crystal & space group & theory & result \\
\hline
Ba(OH)$_{2}$·2H$_{2}$O & Cm & r²SCAN+rVV10 & formation energy -1.47 eV per atom \\
LaMnGa & P4/nmm & r²SCAN with spin-orbit coupling in second variation & orbital moment of the most magnetic atom in r2SCAN -0.009 μB \\